tetragonal YBa2Cu3O6 (P4/mmm): theory against experiment

Lattice constant a. Calculations give 3.873 Å with DFT (PBE) and 3.848 Å with DFT (r2SCAN). Experiment gives 3.859 Å (tetragonal, single crystal, oxygen content approximately 6, single-crystal X-ray diffraction), 3.86 Å (tetragonal (123), X-ray diffraction) and 3.857 Å (tetragonal, powder diffraction).

Néel temperature. Calculations give 226 K with DFT (r2SCAN). Experiment gives 415 K (tetragonal, neutron diffraction) and 400 K (approximate).

Bulk modulus. Calculations give 107 GPa with r2SCAN+U and 105 GPa with DFT (r2SCAN). Experiment gives 125 GPa (tetragonal, high-pressure X-ray diffraction).